PBEsol+DMFT run on trigonal PbCoIrO6 in P312, neutral F at an interstitial site (F_i), 27-atom host supercell finished: max. long-lived d moment (PM state) = 0.051 μB, maximum equal-time d-shell moment = 1.253 μB